Computed values

## Y2Cr2CSi2 in C2/m, (100) surface, 8.5 Å film
HSE06 hybrid DFT results
net magnetization: 0.98 Bohr magnetons per atom

## Fe<sub>2</sub>CoPt<sub>2</sub>Ni in P4mm, (110) slab, 5.6 Å thick layer
mTASK results
net magnetization: 1.71 Bohr magnetons per atom

## CoO in P63mc, (11-20) surface, 8.6 Å film
HSE06 hybrid DFT results
remark: not the ground state
net magnetization: 1.17 Bohr magnetons per atom

## Ba2ZrMnO6 in Fm-3m
LDA+U results
remark: not the ground state
net magnetization: 0.30 Bohr magnetons per atom

## PrMn<sub>2</sub>Ge<sub>2</sub> in I4/mmm, (100) slab, 3.9 Å thick layer
r2SCAN meta-GGA results
net magnetization: 2.20 Bohr magnetons per atom

## CrRh in P4/mmm, (110) slab, 7.4 Å thick layer
DFT (PBEsol) results
remark: doubtful
net magnetization: 0.39 Bohr magnetons per atom

## NaReF<sub>6</sub> in Fm-3m, (110) slab, 8.9 Å thick layer
r2SCAN meta-GGA results
net magnetization: 0.25 Bohr magnetons per atom

## MnPtCuAl in F-43m
HSE06 hybrid DFT results
net magnetization: 1.05 Bohr magnetons per atom

## MgVO3 in Cmcm, (110) surface, 18.6 Å film
DFT (PBEsol) results
net magnetization: 0.20 Bohr magnetons per atom

## Ti<sub>3</sub>Ga, (111)-cut slab, about 9 Å thick, with aluminum in place of the outermost gallium
optB86b-vdW+SOC results
net magnetization: 0.25 Bohr magnetons per atom

## Pt<sub>3</sub>Ni in I4/mmm, (100) slab, 3.8 Å thick layer
HSE06 hybrid DFT results
remark: doubtful: the cells may be in different spin or electronic states, so their differences needn't come from the stated change
net magnetization: 0.54 Bohr magnetons per atom

## VCrGe<sub>2</sub>O<sub>8</sub> in Imm2
DFT (PBEsol) results
net magnetization: 0.25 Bohr magnetons per atom